First-principles data

With DFT (r2SCAN), we obtain for the tantalum vanadium tungsten sulfide Ta6V13WS38 in P-3, #147 a ΔEf of -1.10 eV atom⁻¹.
With DFT (r2SCAN), we obtain for the calcium manganese beryllium arsenide Ca7Mn16BeAs16 in Cm, #8 a ΔEf of -0.81 eV atom⁻¹.
Calculations on the strontium magnesium beryllium nitride SrMgBe4N4 in P4/mcc, #124 with hybrid DFT (HSE06) yield a ΔEf of -0.95 eV atom⁻¹.
With r²SCANh, we obtain for the ruthenium beryllium hydride RuBe2H6 in R-3, #148 a ΔEf of -0.15 eV atom⁻¹.
Calculations on the magnesium niobium oxide Mg5Nb4O15 in P1, #1 with DFT (r2SCAN) yield a ΔEf of -2.95 eV atom⁻¹.
With DFT (r2SCAN), we obtain for MgCa4Te3Se2 in Cm, #8 a ΔEf of -1.85 eV atom⁻¹.
With r²SCAN+rVV10, we obtain for the lanthanum scandium oxide La3ScO in Pm-3m, #221 a ΔEf of -1.25 eV atom⁻¹.
With r²SCAN+rVV10, we obtain for alpha-ZnP2 in P43212, #96 a ΔEf of -0.31 eV atom⁻¹. Measurements on it find a formation enthalpy of -101.7 kJ/mol (tetragonal, 298 K).
Calculations on the actinium aluminum telluride Ac3AlTe6 in Cmc21, #36 with DFT (r2SCAN) yield a ΔEf of -1.57 eV atom⁻¹.
Calculations on Ni13OsZn6Ga4 intermetallic in P1, #1 with DFT (r2SCAN) yield a ΔEf of -0.23 eV atom⁻¹.
Calculations on Ti2Cu2P3 in R-3m with DFT (r2SCAN) yield a ΔEf of -0.76 eV atom⁻¹.
With DFT (PBEsol), we obtain for the tantalum silver nitride Ta12Ag6N5 in C2/m, #12 a ΔEf of -0.57 eV atom⁻¹.
Calculations on the scandium gallium nitride Sc7GaN7 in Cmcm, #63 with DFT (r2SCAN) yield a ΔEf of -1.98 eV atom⁻¹.
With r²SCAN+U, we obtain for Ca5V2O10 in P21/c a ΔEf of -3.01 eV atom⁻¹.
With DFT (r2SCAN), we obtain for YScMg6 intermetallic in Fm-3m, #225 a ΔEf of -0.04 eV atom⁻¹.
Calculations on the barium tungsten sulfide BaWS4 in P21/c, #14 with DFT (r2SCAN) yield a ΔEf of -1.27 eV atom⁻¹.
With hybrid DFT (HSE06), we obtain for CaBi2O6 in P-31m a ΔEf of -1.29 eV atom⁻¹.
With DFT (r2SCAN), we obtain for the scandium zirconium nitride Sc3ZrN4 in Cmmm, #65 a ΔEf of -2.16 eV atom⁻¹.
With DFT (r2SCAN), we obtain for SiS2 in P42/nmc a ΔEf of -0.72 eV atom⁻¹. Experiment gives SiS2 (Ibam) a formation enthalpy of -250.6 kJ/mol, or -0.8658 eV/atom (298 K).
With DFT (r2SCAN), we obtain for Mo16Ta2H3Te24 in P-1, #2 a ΔEf of -0.30 eV atom⁻¹.
Calculations on the beryllium cadmium tin phosphide BeCdSn2P4 in I-4, #82 with hybrid DFT (HSE06) yield a ΔEf of -0.20 eV atom⁻¹.
Calculations on the potassium manganese iron oxide KMn2FeO6 in C2/m, #12 with r²SCAN+U yield a ΔEf of -1.89 eV atom⁻¹.
With hybrid DFT (HSE06), we obtain for CdNa2SiS4 in I-42m, #121 a ΔEf of -0.99 eV atom⁻¹.
With hybrid DFT (HSE06), we obtain for pseudobrookite-type TiGa2O5 a ΔEf of -2.39 eV atom⁻¹.
With DFT (r2SCAN), we obtain for Al2Ru2CaSrB in I4mm, #107 a ΔEf of -0.46 eV atom⁻¹.
With DFT (PBEsol), we obtain for Zr4W3Re5 in R-3m a ΔEf of -0.26 eV atom⁻¹.
With r²SCAN+rVV10, we obtain for the strontium calcium oxide Sr2CaO3 in P-3m1, #164 a ΔEf of -3.10 eV atom⁻¹.
Calculations on SiN in Pnnm with DFT (r2SCAN) yield a ΔEf of -0.98 eV atom⁻¹.
With DFT (r2SCAN), we obtain for YSc12Zr6Pt45 in R3m a ΔEf of -1.13 eV atom⁻¹.
Calculations on Cu2GeTeSe2 in Imm2 with DFT (r2SCAN) yield a ΔEf of -0.24 eV atom⁻¹.
Calculations on Ni7MgSi4O16 in R-3m, #166 with r²SCAN+U yield a ΔEf of -2.19 eV atom⁻¹.
Calculations on Li4Ca3Si2N6 in P-1 with DFT (r2SCAN) yield a ΔEf of -1.15 eV atom⁻¹.